Computed values

Si–O bond breaking mediated by two HF in the SiO$_2$ model compound Si(OSiH$_3$)(OH)$_2$-OH in water, 3 extra explicit H2O, [preassociated etchant] = 1 M, associative mechanism by PBE0-D3(BJ)/SMD//B3LYP-D4 (remark: this method missed its lab check) => overall free-energy barrier ΔG‡ (25 °C, largest climb from the reactants or any earlier minimum) 60.9 kJ/mol, log10 of the per-bond transition state theory rate in s⁻¹ at 25 °C with 1 M preformed etchant complex 2.1
(597) NiSi$_2$ surface, fluorite lattice without reconstruction, surface vicinal to (111), terraces end in a full Si-Ni-Si layer, energetically most favourable step termination (PBEsol, midway μ), 5-coordinated Si as the least-coordinated atom, stoichiometric composition by RPBE on rescaled PBEsol geometries (remark: not checked against measurements) => work function Φ 4.63 eV
AlMo$_3$ (Pm$\bar{3}$n), W on the Al site, chemical potentials bounded by the elemental phases or spontaneous vacancy formation, competing compounds not considered by r²SCAN (remark: not checked against measurements) => W impurity formation energy in the Mo-rich limit, referenced to bulk W 0.86 eV, W impurity formation energy in the Al-rich limit, referenced to bulk W 1.89 eV
Cu (Fm-3m), ordered alloy with Li on 1 of 16 Cu sites, neutral Cu15Li cell of symmetry Im-3m by r²SCAN (remark: good to about 1 Å³) => (V$_{alloy}$ − V$_{host}$) per Li atom 0.5 Å^3
ZrO$_2$($\bar{1}$11) (monoclinic, clean surface), intact adsorbed SF6, θ = 0.75 nm⁻² by r2SCAN on r2SCAN+rVV10 geometries => ΔE$_{vac}$ (adsorbate-covered minus adsorbate-free surface) -0.31 eV
amorphous In-Ga-Zn-O (In:Ga:Zn = 3:1:1), Zn atom (bonded to 4 O; 3.71 Å from the defect) at an O vacancy holding one H (charge +1; as H on metal; the missing O was bonded to 2 In and 2 Zn; nearest metals Zn at 1.9 Å, Zn at 1.9 Å, In at 2.1 Å, In at 2.5 Å and Zn at 3.7 Å) by LAK on r2SCAN geometries (remark: such values missed their lab check; a learned potential made the glass) => ⁶⁷Zn quadrupole coupling constant (C_Q) -28.2 MHz
monoclinic HfO$_2$, Nb–Sc defect pair ($\mathrm{Nb_{Hf}}$–$\mathrm{Sc_{Hf}}$), charge -1, spin 1/2, about C1 symmetry, nucleus: Hf with 7 O at 2.05 to 2.25 Å, 3.4 Å from the atom with the most spin by PBEsol on HSE06 geometries (remark: hardly checked against measurements for such a metal; the isotropic part lacks core polarization) => isotropic hyperfine coupling constant of ¹⁷⁷Hf 4.63 MHz, axial part (A∥ − A$_{iso}$)/2 of the ¹⁷⁷Hf hyperfine tensor 0.67 MHz
bare TiC(100), ordered monolayer of the phosphonic acid C6H7O3P (R-PO(OH)2 → RPO3H* + ½ H2, R = phenyl) by optB88-vdW on rev-vdW-DF2 geometries (remark: not checked against measurements; a small difference, which magnifies errors) => grafting energy per additional molecule between grafting densities of 3.06 and 3.57 nm⁻² (negative = favourable) -3.3 eV, grafting energy per additional molecule between grafting densities of 3.57 and 4.29 nm⁻² (negative = favourable) -2.2 eV
O$_2$Si (P4$_2$/mnm), rutile-type, tension parallel to [100] (other stress components fully relaxed) by r²SCAN (remark: not checked against measurements; approximate; only a few wavevectors were tested) => ideal strength (true stress, limited by phonon instability) 29.5 GPa, nominal tensile strain at the onset of instability 10.9 %
reduced-density amorphous InGaZnO$_4$ (ρ = 4.75 g cm⁻³), Ga atom (neighbours O at 1.84, 1.85, 1.89 and 2.02 Å; nearest metal Zn at 2.78 Å; 2.25 Å from the defect) at an O vacancy with one H 4.1 Å away (charge 0; as H on metal; the missing O was bonded to 1 In and 2 Ga; the metals nearest to the vacant site are In at 1.7 Å, Ga at 2.3 Å, Zn at 2.3 Å, Zn at 3.8 Å and Ga at 3.8 Å) by HSE06 on r2SCAN geometries (remark: a learned potential made the glass; this form is never the stable one in HSE06) => local s spin magnetization inside the PAW sphere 0.003 electrons, l = 1 projected spin population in the atom's PAW augmentation sphere 0.014 electrons, d-orbital spin population in the atom's PAW sphere 0.011 electrons
interstitial molecular O$_2$ in amorphous indium zinc oxide (In:Zn = 1:1), at a site beside a void where it rests at charge 0 as a triplet O2 molecule, with O bonded to In at 2.58 Å, and O bonded to Zn at 2.19 Å, Fermi level at the conduction band minimum, against O2 gas by r²SCAN (remark: a learned potential made the glass; not checked against measurements, and a related check on crystals missed; without dispersion; one site in one model; in a larger cell the conduction band may take its electrons) => charged-state formation energy (q = -2) 1.01 eV
bare Si(100), with buckled dimers (p(2×2)), reaction Ti(NMe2)4 → Ti(NMe2)3* + NMe2* (dissociative adsorption), 1.18 nm² cell by RPBE//r2SCAN+rVV10 (remark: not checked against measurements) => pre-reaction adsorption energy, negative when bound -0.87 eV
the gas-phase protolysis Mo((CH3)3CN)2Cl2 + HCOOH → Mo((CH3)3CN)2(HCOO)Cl + HCl by ωB97M-V//ωB97X-D3(BJ) (remark: this method missed its lab check on transition metals' reaction enthalpies) => Δ$_r$H(298 K) 17.5 kJ/mol, molar Gibbs energy change on reaction at 100 °C and a pressure of 1 bar 27.1 kJ/mol, molar Gibbs energy change on reaction at 200 °C and a pressure of 1 bar 29.8 kJ/mol, molar Gibbs energy change on reaction at 300 °C and a pressure of 1 bar 32.3 kJ/mol, molar Gibbs energy change on reaction at 400 °C and a pressure of 1 bar 34.8 kJ/mol
BiSbTe$_3$ (P2/m), Pb on the Bi site, ordered alloy, elemental reference states for all atomic chemical potentials by r2SCAN+rVV10 with HSE06 band edges (remark: an unsure finite-size correction; not checked against measurements) => energy of defect formation with the Fermi level at the gap centre -0.32 eV, most stable charge state with the Fermi level at midgap -1 e
gaseous RhH2F, name: fluorodihydridorhodium by G0W0@ωB97X-D3(BJ)//ωB97X-D3(BJ) (remark: not checked against measurements; a species has a lower, rearranged form) => E$_B$ of occupied level 7 (numbered from the HOMO, degenerate levels grouped) 34.1 eV
Al$_2$O$_3$/GaN(0001) interface, N atom (bonded to 4 Ga at 1.88 to 2.10 Å; 2.5 Å from the defect's centre; 3.6 Å into the GaN from the interface at the Ga face (0001) of GaN) at a Ga vacancy (charge -3; 6.1 Å into the GaN from the interface at the Ga face (0001) of GaN) in a stack by PBEsol ΔSCF on HSE06 geometries (remark: atoms' shifts narrowly missed their lab check; one small model of the interface; the glass has partly ordered) => final-state contribution to the N 1s core-level shift relative to the same atom without the defect 0.10 eV
α-Al$_2$O$_3$ (R$\bar{3}$c), N–vacancy defect pair ($\mathrm{N_{O}}$–$\mathrm{V_{O}}$), spin magnetic moments of 0 and 1 μB in charge states +3 and +2, respectively, metastable in charge state +2 by r²SCAN (remark: it has rearranged away from the named sites; one vibration describes it poorly; such barriers missed their lab check, and real ones can be far lower) => classical h⁺ capture barrier (CCD curve crossing, q$_{initial}$ = +2) 1.18 eV
InN(0001) surface with spectator H adatoms away from the reaction site, reaction H2O(g) + C2H5* → OH* + C2H6(g) (exchange with a surface group; the molecule's H atom bonds to the surface group's C atom, and the rest of the molecule stays on the surface) at a surface In atom, θ_H = 0.75 ML, neighbouring In site occupied by H, cell area 1.30 nm² by ωB97M-V//r2SCAN+rVV10 (remark: not checked against measurements) => pre-reaction adsorption energy, negative when bound -1.18 eV, reaction energy from separated reactants to separated products -0.79 eV, energy change from separated reactants to products still adsorbed on the surface -1.15 eV, E$_{des}$ (product) 0.36 eV
β-N$_4$Si$_3$ (P6$_3$/m), Si–H defect pair ($\mathrm{Si_{N}}$–$\mathrm{H_{i}}$), N site in a shell of 3 Si, mean radius 1.74 Å, charge states +1 and 0 with net moments of 1 μB and 0 μB respectively by HISS (remark: one charge is never the lowest (negative U); from an extrapolated curve; such barriers missed their lab check, and real ones can be far lower) => classical h⁺ capture barrier (CCD curve crossing, q$_{initial}$ = 0) 0.07 eV
ordered Ga$_{0.125}$Al$_{0.875}$N (Cm), Pb on the Al site, ordered compound, not a random alloy, Wyckoff site 2a, 4 × N at d$_{avg}$ = 1.90 Å by HSE (remark: this method missed its lab check) => highest stable defect charge state 1 e, minimum stable charge state -1 e
clean (110)-oriented InP surface, F atom (bonded to Mo; one of 6 alike) of intact adsorbed MoF6, θ = 0.68 nm⁻² by HSE06 ΔSCF on r2SCAN+rVV10 geometries (remark: its lab check passed, but had no case like this; less sure, as electrons probably drifted into a level that the hole pulls down) => E$_B$(F 1s) (adsorbate-free surface E$_{vac}$ = 0, calibrated to one experimental line) 689.36 eV
amorphous WO3, reaction W-O + HF → W-F + H-O of one molecule with one W-O bond, at one 1.93 Å bond picked as typical, with the attacked W bonded to 6 O, and the leaving O to 2 W at an angle of 109° to the bond, at the transition state by r2SCAN+rVV10 (remark: a learned potential made the glass; its cells are open ones, with large voids; the attacked bond doesn't fully break) => Bader charge on W at the site of attack 3.10 e, partial charge (Bader) on the leaving O -1.12 e, AIM charge on the fluorine atom from the reactant molecule -0.70 e, AIM charge on the hydrogen atom being transferred 0.71 e
NV (P$\bar{6}$m2), Mn on the vanadium site by r²SCAN => Bader charge on Mn 1.10 e, atomic magnetic moment of manganese 2.16 μ_B, V$_{rel}$ -0.2 Å^3, d$_{min}$(Mn-N) 2.03 Å, d$_{min}$(Mn-V) 2.62 Å
4H-SiC (P63mc), Al on Si's site next to B on Si's site, 4H polytype, charge -1, spin 1/2, on the hexagonal site of Si and the quasi-cubic site of Si, about Cs symmetry, nucleus: C with 3 Si at 1.86 Å, with the most spin by HSE => isotropic ¹³C hyperfine coupling constant 88.5 MHz, dipolar ¹³C hyperfine coupling constant T (A∥ = a$_{iso}$ + 2T) 55.3 MHz, Voronoi spin population of the atom 0.622 electrons, integrated s spin density inside the atomic PAW sphere 0.023 electrons, local p-channel spin population (PAW-sphere projection) 0.314 electrons